Computed values

The (010) surface of PtCu2 (P21/m) (5.4 Å film) was studied in DFT-PBEsol, where its computed band gap equals 0.00 eV.
Within DFT-r2SCAN, the (10-10) facet of CMo3P2 (R32) (9.4 Å film) is found to have a vacuum work function of 4.38 eV.
Within DFT-PBE, the (110) facet of rock-salt NTi (Fm-3m) (10.5 Å film) is found to have a DOS within ~0.2 eV of EF of 0.470 states/eV per atom.
Within DFT-PBE, the (001) surface of WMo (P21/m) (5.2 Å film) is found to have a vacuum work function of 4.12 eV.
Within PET-OMat-S (machine-learned potential), the (11-20) facet of CuMn (R-3m) (7.7 Å film) (remark: not the ground state) is found to have a surface energy γ of 1.73 J m-2.
Within DFT-PBEsol, the (110) facet of AlCu (P4/mmm) (4.0 Å film) is found to have a vacuum work function of 4.56 eV.
The (10-10) surface of L11 NiCu (R-3m) (3.6 Å film) was studied in DFT-PBEsol, where its DOS within ~0.2 eV of EF equals 1.280 states/eV per atom and its spin polarization near the Fermi level equals -65.83 %.
The (100) facet of CNb2Te (Imm2) (8.0 Å film) was studied in DFT-PBE, where its vacuum work function equals 4.36 eV.
Within DFT-PBE, CdGeO7SiSn (P1) is found to have a crystallographic density Dx of 5.180 g/cm^3, an avg. NN distance rNN of 1.775 Å, a lattice parameter along the a axis of 4.812 Å, a lattice parameter b of 5.547 Å, a lattice constant c of 5.604 Å and a mean Ge–neighbor distance (4 nearest neighbors) of 1.771 Å.
BrI2Na3 (P-6m2) was studied in r²SCAN+D4, where its computed band gap equals 3.96 eV.
A slab cut parallel to the (110) plane of N3Sc2Y (about 9 Å thick ({100} on the underlying cubic axes)) was studied in r²SCAN0, where its computed band gap equals 1.96 eV.
Within MS2, a free-standing 2D crystal of ReS3SeV (remark: doubtful: it includes the strain energy of another functional's geometry) is found to have a formation enthalpy of -0.76 eV/atom.
Within SevenNet-0 (machine-learned potential), a v_Co× center in CoSiV (I-4m2) (under -1% of biaxial strain in the (001) plane (on the ordered crystal's own axes), 24-atom cell, from the pure elements) is found to have a ΔEf of 1.02 eV.
Cl8K6Mn (Fm-3m) was studied in DFT-PBEsol, where its magnetic moment equals 0.33 μB per atom.
Within DFT (LDA), calcite CCaO3 (R-3c) is found to have a computed maximum bandgap in the neighbourhood of the Fermi energy of 4.903 eV and a computed E_LUMO − E_HOMO of 4.903 eV.
A C_N center in cubic GaN (1 in 16) was studied in PBE+D3(BJ) (remark: doubtful), where its total spin magnetic moment of the cell equals 0.338 μ_B and its maximum local spin moment equals 0.083 μ_B.
B substituting for C in Si3C (R3m) (25% B) was studied in DFT-PBEsol, where its lattice parameter along the a axis equals 3.369 Å, its lattice constant c equals 17.91 Å, its mean dopant–neighbour distance over the 4 closest atoms equals 2.003 Å and its volumetric strain based on volume per atom equals 3.860 %.
A V_W× center in N2TaW (Pmm2) (32-atom cell) was studied in DFT-PBEsol, where its DOS within ~0.4 eV of EF equals 0.233 states/eV per atom.
A free-standing 2D crystal of AsB (P63/mmc) (1 layer) was studied in DFT-HSE06, where its computed band gap equals 1.18 eV. Measurements on bulk AsB (F-43m) find a band gap of 1.8 eV (approximate value).
Within DFT-PBEsol, Ag4La3Sn4 (Immm) is found to have a lattice parameter along the a axis of 4.698 Å, a lattice parameter b of 7.327 Å, a lattice constant c of 15.58 Å, a crystallographic density Dx of 8.191 g/cm^3, an avg. NN distance rNN of 2.917 Å and a mean Ag–neighbor distance (5 nearest neighbors) of 2.825 Å.
Within DFT-PBEsol, a Cd_In center in F4InNa (R-3m) (1 in 4) is found to have a lattice parameter along the a axis of 3.833 Å, a lattice constant c of 18.13 Å, a mean dopant–neighbour distance over the 8 closest atoms of 2.276 Å and a volumetric strain based on volume per atom of 0.083 %.
Within DFT-PBE, a Sb_Ge center (site 1 of 3) in ordered Sn0.5Ge0.5 (P3m1) (1 in 12) is found to have a DOS within ~0.4 eV of EF of 0.185 states/eV per atom.
Within DFT-PBE, HfO2 (P42/nmc) (remark: doubtful) is found to have a lattice parameter along the a axis of 3.589 Å and an avg. NN distance rNN of 2.064 Å.
A slab cut parallel to the (110) plane of AgAu5 (about 8 Å thick ({210} on the underlying cubic axes), with Pd for the outermost Au) was studied in DFT-PBEsol, where its avg. NN distance rNN equals 2.726 Å, its vertical distance between the top and bottom atoms equals 6.771 Å and its distance from a substituted site to the nearest host atom in the film equals 2.662 Å.
A slab cut parallel to the (101) plane of GeO2 (about 7 Å thick, with S for the outermost O) was studied in DFT-PBEsol, where its ionization energy equals 6.25 eV.
Within rSCAN, a Br_Te center (next to 3 Bi) in AsBiGe2Te5 (P3m1) (5% Br) is found to have a computed maximum bandgap in the neighbourhood of the Fermi energy of 0.343 eV and a computed E_LUMO − E_HOMO of 0.000 eV.
Within PET-OMat-S (machine-learned potential), AuS2Y (P3m1) is found to have a polycrystalline shear modulus in the Voigt-Reuss-Hill approximation of 11.25 GPa, a Hill-averaged Young's modulus of 31.39 GPa, a C11 of 72.01 GPa, a C12 of 52.65 GPa, a C13 of 35.75 GPa and a C33 of 61.15 GPa.
Within DFT-PBE, a P_O center in Ba2LaO6Sb (R-3) (1 in 24) is found to have a lattice parameter along the a axis of 6.233 Å, a lattice constant c of 15.34 Å, an average distance from the dopant site to its nearest neighbor of 2.382 Å and a volumetric strain based on volume per atom of 3.330 %.
SnSi (R3m) was studied in AM05+SOC (remark: doubtful: it includes the strain energy of another functional's geometry), where its formation enthalpy equals 0.20 eV/atom.
Within DFT-r2SCAN, a sheet of Sb2Te3 (R-3m) (1 layer) is found to have an average electron effective mass of 0.11 m₀.
Within DFT-PBEsol, B substituting for Ge in β-Ge3N4 (P63/m) (1 in 12) is found to have a computed maximum bandgap in the neighbourhood of the Fermi energy of 2.012 eV and a computed E_LUMO − E_HOMO of 0.000 eV.
Within DFT-PBEsol, the (100) facet of RhTe2 (Pnnm) (13.5 Å film) is found to have a vacuum work function of 4.73 eV.